Si3As4 (space group P-43m); hybrid DFT (HSE06); magnetic moment 0.00 μ_B/atom
Ca16Si3BiSbTe7 (space group P1); DFT (r2SCAN); volume per atom 29.7 Å^3/atom
CuAlSiTe4 (space group I-4); r²SCAN+rVV10; bulk modulus B_0 43 GPa
Sc2AsP (space group I41/amd); DFT (r2SCAN); modulus of rigidity (G) 65 GPa; Young's modulus E 160 GPa
NaZr2N3 (space group P-3m1), He interstitial defect; DFT (r2SCAN); single-atom helium binding energy in the host -1.20 eV; excess volume of the cell with one added He atom over the pristine cell 5.9 Å^3; change in the cell's net magnetic moment due to a single helium interstitial 0.00 μB
YCuO3 (space group C2); r²SCAN+U; formation energy from the elements -2.24 eV/atom
ordered Hf1.5Zr0.5Si (space group Cmmm); DFT (r2SCAN); calculated bandgap energy 0.00 eV
Al2TiO5 (space group C2/m); DFT (r2SCAN); magnetic moment 0.00 μ_B/atom
Zr8Ge2C7 (space group R-3m); DFT (r2SCAN); volume per atom 14.3 Å^3/atom
Y2MgGeO6 (space group R3); DFT (r2SCAN); calculated bandgap energy 5.52 eV
La3AgO6 (space group P2/m); hybrid DFT (HSE06); calculated smallest direct gap 2.61 eV; calculated band-gap energy (incl. SOC) 2.47 eV
Mn5Fe5Ga2 (space group C2/m); DFT (r2SCAN); magnetic moment 1.86 μ_B/atom
Tl2Sr4O7 (space group Cmcm), (001) facet; DFT (r2SCAN); E_surf 0.80 J m⁻²
scheelite-type HfGeO4; HSEsol; calculated bandgap energy 6.28 eV
Ga11Al12Ge2As23 (space group P3m1); r²SCANh; volume per atom 22.8 Å^3/atom
monoclinic InGaO3, (100) facet; DFT (r2SCAN); valence band maximum below the vacuum level 6.93 eV